Task: estimate the PBEsol result for a Sn_{As} center (6-fold site) in monoclinic BaAs2O6 in C2/c, #15 (on 1 of 8 sublattice sites) (remark: doubtful).
Answer: substitution energy 0.9 eV

Task: estimate the HSE06 result for a Sc_{Pd} center (site 2 of 2) in D022 Pd3In (on 1 of 24 sublattice sites) (remark: doubtful: it includes the strain energy of another functional's geometry).
Answer: substitution energy -1.5 eV